Calculated properties

Calculations on Cr(III)-doped Cs2NaInF6 pressurized to 2 GPa with embedded-cluster CASCI(3,5) on r²SCAN orbitals yield a ²E doublet excited-state energy of 1.958 eV, a Stokes shift ΔES(⁴T_2) of 0.362 eV and a hν_em of 1.362 eV.
Calculations on knock-on displacement of In in InAs at a strain of −2.3% with PBEsol with the dimer method yield a barrier to recombination of 0.536 eV.
With VASP (PBEsol with hybrid band edges), we obtain for 10^19.7 cm⁻³ Ta-doped WSe2 from growth at 600 °C and anion share 0.3 a log10 of the hole concentration in cm⁻³ of 18.72, an acceptor level above the valence band maximum of 0.158 eV, a base-10 logarithm of the equilibrium solubility in cm⁻³ of 20.40 and a dopant supersaturation of -0.324 eV.
Calculations on YOBr (P4/nmm, no. 129) with r²SCAN+rVV10 yield an atomic volume of 20 Å³ per atom.